DFT results

| Formula | Space group | System | Functional | Result |
|---|---|---|---|---|
| AgInSnSe4 | I-4 | - | AMSET without the carriers' screening of phonons (r2SCAN's bands fitted to HSE06's, with spin-orbit coupling) | mobility of electrons at 900 K by AMSET 84 cm²/(V s); peak power factor with electrons at 900 K by AMSET 5.7 μW/(cm K²); Seebeck coefficient with 10¹⁹ electrons per cm³ at 900 K by AMSET -215 μV/K; peak figure of merit with electrons at 900 K for an assumed lattice 0.40; mobility of electrons at 900 K by AMSET along the second-best axis 91 cm²/(V s); rate at which polar phonons scatter electrons in the pure crystal at 900 K 104.0 per ps |
| wurtzite-derived zinc silicon nitride | - | - | AMSET without the carriers' screening of phonons (r2SCAN's bands fitted to HSE06's, with spin-orbit coupling) | mobility of electrons at 900 K by AMSET 26 cm²/(V s); peak power factor with electrons at 900 K by AMSET 3.9 μW/(cm K²); Seebeck coefficient with 10¹⁹ electrons per cm³ at 900 K by AMSET -277 μV/K; peak figure of merit with electrons at 900 K for an assumed lattice 0.28; mobility of electrons at 900 K by AMSET along the second-best axis 27 cm²/(V s); rate at which polar phonons scatter electrons in the pure crystal at 900 K 168.2 per ps |
| lead metastannate | R-3 | - | AMSET without the carriers' screening of phonons (r2SCAN's bands fitted to HSE06's, with spin-orbit coupling) | mobility of electrons at 900 K by AMSET 2 cm²/(V s); peak power factor with electrons at 900 K by AMSET 7.3 μW/(cm K²); Seebeck coefficient with 10¹⁹ electrons per cm³ at 900 K by AMSET -577 μV/K; peak figure of merit with electrons at 900 K for an assumed lattice 0.54; mobility of electrons at 900 K by AMSET along the second-best axis 1 cm²/(V s); rate at which polar phonons scatter electrons in the pure crystal at 900 K 502.0 per ps |
| barium copper tin sulfide | P3_121 | - | AMSET without the carriers' screening of phonons (r2SCAN's bands fitted to HSE06's, with spin-orbit coupling) | mobility of electrons at 900 K by AMSET 43 cm²/(V s); peak power factor with electrons at 900 K by AMSET 4.5 μW/(cm K²); Seebeck coefficient with 10¹⁹ electrons per cm³ at 900 K by AMSET -255 μV/K; peak figure of merit with electrons at 900 K for an assumed lattice 0.35; mobility of electrons at 900 K by AMSET along the second-best axis 44 cm²/(V s); rate at which polar phonons scatter electrons in the pure crystal at 900 K 125.7 per ps |
| K2TeSe3 | P21/c | - | AMSET without the carriers' screening of phonons (r2SCAN's bands fitted to HSE06's, with spin-orbit coupling) | mobility of electrons at 900 K by AMSET 2 cm²/(V s); peak power factor with electrons at 900 K by AMSET 3.7 μW/(cm K²); Seebeck coefficient with 10¹⁹ electrons per cm³ at 900 K by AMSET -526 μV/K; peak figure of merit with electrons at 900 K for an assumed lattice 0.29; mobility of electrons at 900 K by AMSET along the second-best axis 2 cm²/(V s); rate at which polar phonons scatter electrons in the pure crystal at 900 K 774.4 per ps |
| Ca3CdO4 | Cmmm | - | AMSET without the carriers' screening of phonons (r2SCAN's bands fitted to HSE06's, with spin-orbit coupling) | mobility of electrons at 900 K by AMSET 10 cm²/(V s); peak power factor with electrons at 900 K by AMSET 2.1 μW/(cm K²); Seebeck coefficient with 10¹⁹ electrons per cm³ at 900 K by AMSET -288 μV/K; peak figure of merit with electrons at 900 K for an assumed lattice 0.16; mobility of electrons at 900 K by AMSET along the second-best axis 10 cm²/(V s); rate at which polar phonons scatter electrons in the pure crystal at 900 K 421.7 per ps |
| scheelite SrWO4 | I41/a | temperature: 900, carriers: electrons, doping: 19 | AMSET, without screening, in r2SCAN+U with spin-orbit coupling | mobility of electrons at 900 K by AMSET 0.0 cm²/(V s); Seebeck coefficient with 10¹⁹ electrons per cm³ at 900 K by AMSET -610 μV/K; peak power factor with electrons at 900 K by AMSET 1.1 μW/(cm K²) |
| SnGeO3 | R-3 | - | AMSET without the carriers' screening of phonons (r2SCAN's bands fitted to HSE06's, with spin-orbit coupling) | mobility of electrons at 900 K by AMSET 3 cm²/(V s); peak power factor with electrons at 900 K by AMSET 8.1 μW/(cm K²); Seebeck coefficient with 10¹⁹ electrons per cm³ at 900 K by AMSET -520 μV/K; peak figure of merit with electrons at 900 K for an assumed lattice 0.54; mobility of electrons at 900 K by AMSET along the second-best axis 4 cm²/(V s); rate at which polar phonons scatter electrons in the pure crystal at 900 K 473.4 per ps |
| BiInO3 | Pna21 | - | AMSET without the carriers' screening of phonons (r2SCAN's bands fitted to HSE06's, with spin-orbit coupling) | mobility of electrons at 900 K by AMSET 1 cm²/(V s); peak power factor with electrons at 900 K by AMSET 2.1 μW/(cm K²); Seebeck coefficient with 10¹⁹ electrons per cm³ at 900 K by AMSET -546 μV/K; peak figure of merit with electrons at 900 K for an assumed lattice 0.18; mobility of electrons at 900 K by AMSET along the second-best axis 1 cm²/(V s); rate at which polar phonons scatter electrons in the pure crystal at 900 K 841.0 per ps |
| Cu2CdCl4 | I-42m | temperature: 900, bands: hse06, carriers: electrons, doping: 19 | AMSET without the carriers' screening of phonons (r2SCAN's bands fitted to HSE06's, with spin-orbit coupling) | mobility of electrons at 900 K by AMSET 8 cm²/(V s); mobility of electrons at 900 K by AMSET along the second-best axis 7 cm²/(V s); share of polar phonons in the pure crystal's scattering of electrons at 900 K 91 %; rate at which polar phonons scatter electrons in the pure crystal at 900 K 472.6 per ps; mobility with 10¹⁹ electrons per cm³ at 900 K by AMSET 7 cm²/(V s); conductivity with 10¹⁹ electrons per cm³ at 900 K by AMSET 12 S/cm |
| Mo2SbAs3O12 | Pm | temperature: 900, bands: hse06, carriers: electrons, doping: 19 | AMSET without the carriers' screening of phonons (r2SCAN's bands fitted to HSE06's, without spin-orbit coupling) | mobility of electrons at 900 K by AMSET 1 cm²/(V s); mobility of electrons at 900 K by AMSET along the second-best axis 2 cm²/(V s); share of polar phonons in the pure crystal's scattering of electrons at 900 K 65 %; rate at which polar phonons scatter electrons in the pure crystal at 900 K 597.8 per ps; mobility with 10¹⁹ electrons per cm³ at 900 K by AMSET 1 cm²/(V s); conductivity with 10¹⁹ electrons per cm³ at 900 K by AMSET 2 S/cm |
| uranyl pyrovanadate | P2_1/c | - | AMSET without the carriers' screening of phonons (r2SCAN's bands fitted to HSE06's, with spin-orbit coupling) | mobility of electrons at 900 K by AMSET 0.0 cm²/(V s); peak power factor with electrons at 900 K by AMSET 0.6 μW/(cm K²); Seebeck coefficient with 10¹⁹ electrons per cm³ at 900 K by AMSET -587 μV/K; peak figure of merit with electrons at 900 K for an assumed lattice 0.05; mobility of electrons at 900 K by AMSET along the second-best axis 0.0 cm²/(V s); rate at which polar phonons scatter electrons in the pure crystal at 900 K 920.1 per ps |
| Pb2Bi2O2S3 | C2/m | temperature: 900, bands: hse06, carriers: electrons, doping: 19 | AMSET without the carriers' screening of phonons (r2SCAN's bands fitted to HSE06's, without spin-orbit coupling) | mobility of electrons at 900 K by AMSET 22 cm²/(V s); mobility of electrons at 900 K by AMSET along the second-best axis 22 cm²/(V s); share of polar phonons in the pure crystal's scattering of electrons at 900 K 96 %; rate at which polar phonons scatter electrons in the pure crystal at 900 K 249.7 per ps; mobility with 10¹⁹ electrons per cm³ at 900 K by AMSET 21 cm²/(V s); conductivity with 10¹⁹ electrons per cm³ at 900 K by AMSET 34 S/cm |
| Zn5SeS4 | I-4 | temperature: 900, bands: hse06, carriers: electrons, doping: 19 | AMSET without the carriers' screening of phonons (r2SCAN's bands fitted to HSE06's, with spin-orbit coupling) | mobility of electrons at 900 K by AMSET 53 cm²/(V s); mobility of electrons at 900 K by AMSET along the second-best axis 53 cm²/(V s); share of polar phonons in the pure crystal's scattering of electrons at 900 K 95 %; rate at which polar phonons scatter electrons in the pure crystal at 900 K 150.5 per ps; mobility with 10¹⁹ electrons per cm³ at 900 K by AMSET 45 cm²/(V s); conductivity with 10¹⁹ electrons per cm³ at 900 K by AMSET 72 S/cm |